{"compound": "GeSSe", "system": "neutral S-on-Se antisite in a sheet, 36-atom cell", "method": "DFT (PBE)", "remark": "doubtful", "ionisation energy [eV]": 6.12}
{"compound": "Li4AlTaO6", "space_group": "Amm2", "system": "(010) surface, 10.3 Å film", "method": "DFT (PBEsol)", "ionisation energy [eV]": 5.12}
{"compound": "Sn3PtSe4S4", "space_group": "C2/m, no. 12", "method": "DFT (PBEsol)", "formation enthalpy [eV/atom]": -0.40}
{"compound": "(11-20)-oriented ordered CdSe0.5Te0.5 surface", "space_group": "P3m1, no. 156", "system": "8.9 Å film", "method": "DFT (PBE)", "ionisation energy [eV]": 5.52}